First-principles data

Ba2LaRuO6 (R-3, no. 148), uniaxial strain ∥ [0001]: -1% | PET-OMat-S+D3(BJ) (machine-learned potential) (remark: not the ground state) | strain energy: 0.568 meV per atom | axial stress under uniaxial loading (tensile positive): -1.162 GPa
C15 Laves phase TaV2, under biaxial strain of +1.6% in the (111) plane, other dimensions fixed | PET-MAD-S 1.6 (machine-learned potential) | strain energy: 8.960 meV per atom | average in-plane stress (σxx + σyy)/2 (tensile > 0): 5.815 GPa
MgO2 (Pa-3), -1.5% biaxial strain in the (001) plane, other dimensions held | PBEsol+D3(BJ) | strain energy: 4.711 meV per atom | average in-plane stress (σxx + σyy)/2 (tensile > 0): -5.631 GPa
β-gallium monoselenide (P63/mmc, no. 194), (10-10) in-plane biaxial strain of +2% | r2SCAN+D3(BJ) | strain energy: 4.048 meV per atom | average in-plane stress (σxx + σyy)/2 (tensile > 0): 1.251 GPa
Mg2Cd3S5 (Imm2), +1% biaxial strain in the (100) plane | r2SCAN+D3(BJ)-ATM | strain energy: 1.400 meV per atom | average in-plane stress (σxx + σyy)/2 (tensile > 0): 0.940 GPa
thortveitite (Sc2Si2O7) (C2/m), -3% biaxial strain in the (100) plane | r²SCAN | strain energy: 17.18 meV per atom | average in-plane stress (σxx + σyy)/2 (tensile > 0): -8.046 GPa
PbCd3S4 (Cm), +1% biaxial strain in the (100) plane | PBEsol | strain energy: 1.160 meV per atom | average in-plane stress (σxx + σyy)/2 (tensile > 0): 0.730 GPa
InAl7N5AsP2 (Pm, no. 6), uniaxial strain ∥ [010]: -2% | PBEsol | strain energy: 2.289 meV per atom | axial stress under uniaxial loading (tensile positive): -2.051 GPa
TeO3 (R-3c), -1.6% biaxial strain in the (10-10) plane | r²SCAN | strain energy: 5.793 meV per atom | average in-plane stress (σxx + σyy)/2 (tensile > 0): -5.089 GPa
NiCu2 (P-3m1, no. 164), uniaxial strain ∥ [11-20]: +0.75% | MEAM (force field) | strain energy: 0.338 meV per atom | axial stress under uniaxial loading (tensile positive): 1.236 GPa
Zn6TiO8 (Fm-3m), +0.75% uniaxial strain along [111] | PBEsol | strain energy: 0.321 meV per atom | axial stress under uniaxial loading (tensile positive): 1.335 GPa
magnesium telluride (MgTe) (R-3m, no. 166), uniaxial strain ∥ [11-20]: -1% | r2SCAN+D3(BJ) | strain energy: 0.381 meV per atom | axial stress under uniaxial loading (tensile positive): -0.370 GPa
MgC2 (P42/mnm), +1.6% biaxial strain in the (110) plane, other dimensions held | r²SCAN | strain energy: 4.030 meV per atom | average in-plane stress (σxx + σyy)/2 (tensile > 0): 3.036 GPa
BaMgPH (P63mc, no. 186), (0001) in-plane biaxial strain of -1% | PET-OMAD-S+D3(BJ) (machine-learned potential) | strain energy: 1.371 meV per atom | average in-plane stress (σxx + σyy)/2 (tensile > 0): -1.031 GPa
Al2NP (R3m, no. 160), (0001) in-plane biaxial strain of -4.5% | r²SCAN | strain energy: 50.62 meV per atom | average in-plane stress (σxx + σyy)/2 (tensile > 0): -12.38 GPa
ordered Sn0.125Si0.875 (Cm, no. 8), (001) in-plane biaxial strain of +1.6% | GFN1-xTB (tight binding) | strain energy: 5.002 meV per atom | average in-plane stress (σxx + σyy)/2 (tensile > 0): 2.143 GPa
P2Se (P21/m), -1.5% biaxial strain in the (001) plane | rVV10 | strain energy: 3.326 meV per atom | average in-plane stress (σxx + σyy)/2 (tensile > 0): -1.635 GPa
alpha-titanium (P63/mmc, no. 194), uniaxial strain ∥ [11-20]: -1% | MACE-MPA-0 (machine-learned potential) | strain energy: 0.411 meV per atom | axial stress under uniaxial loading (tensile positive): -0.780 GPa
Mg2Si (Fm-3m), -1% biaxial strain in the (111) plane | LAK | strain energy: 2.037 meV per atom | average in-plane stress (σxx + σyy)/2 (tensile > 0): -1.580 GPa
ZrS3 (P21/m), +1.5% uniaxial strain along [100] | GFN1-xTB (tight binding) (remark: doubtful: it relaxed to a cell whose proportions differ from the given one's by over 8%) | strain energy: 1.203 meV per atom | axial stress under uniaxial loading (tensile positive): 1.306 GPa
FeSi-type RuGe, +2% strain along [111], no Poisson relaxation | BEEF-vdW | strain energy: 5.219 meV per atom | axial stress under uniaxial loading (tensile positive): 5.791 GPa
RbCl2F (P4/mmm, no. 123), uniaxial strain ∥ [100]: +0.5% | PBEsol | strain energy: 0.049 meV per atom | axial stress under uniaxial loading (tensile positive): 0.118 GPa
RbAg2AuS2 (C2/m, no. 12), under biaxial strain of +1.6% in the (010) plane, other dimensions fixed | r2SCAN+rVV10 | strain energy: 1.626 meV per atom | average in-plane stress (σxx + σyy)/2 (tensile > 0): 0.585 GPa
FePt2Ni (P4/mmm, no. 123), uniaxial strain ∥ [001]: -1.5% | MACE-MPA-0 (machine-learned potential) | strain energy: 1.030 meV per atom | axial stress under uniaxial loading (tensile positive): -1.686 GPa
RbLiBr2 (Immm), +1.5% uniaxial strain along [100] | r²SCAN | strain energy: 0.508 meV per atom | axial stress under uniaxial loading (tensile positive): 0.343 GPa
beta-As2Te3 (R-3m), -1.6% biaxial strain in the (0001) plane | BEEF-vdW | strain energy: 3.775 meV per atom | average in-plane stress (σxx + σyy)/2 (tensile > 0): -1.288 GPa
MgZnTe2 (Pmc21), +1.2% biaxial strain in the (100) plane | CHGNet 0.3.0 (machine-learned potential) | strain energy: 1.326 meV per atom | average in-plane stress (σxx + σyy)/2 (tensile > 0): 0.540 GPa
tin dibromide (SnBr2) (C2/m, no. 12), uniaxial strain ∥ [100]: +1.5% | rVV10 | strain energy: 0.191 meV per atom | axial stress under uniaxial loading (tensile positive): 0.133 GPa
Sn2Ge4SiC (Fmm2), +1.6% uniaxial strain along [001] | GFN1-xTB (tight binding) | strain energy: 1.123 meV per atom | axial stress under uniaxial loading (tensile positive): 1.014 GPa
Cd2Hg2ZnSe5 (R3m, no. 160), under biaxial strain of +2.4% in the (10-10) plane, other dimensions fixed | r2SCAN0 | strain energy: 12.21 meV per atom | average in-plane stress (σxx + σyy)/2 (tensile > 0): 2.838 GPa
In4As2NP (Cm, no. 8), +3% strain along [001], no Poisson relaxation | r²SCAN | strain energy: 7.175 meV per atom | axial stress under uniaxial loading (tensile positive): 3.139 GPa
Sr2Ag2AsPO8 (Amm2, no. 38), uniaxial strain ∥ [010]: +1% | r²SCAN | strain energy: 0.442 meV per atom | axial stress under uniaxial loading (tensile positive): 0.982 GPa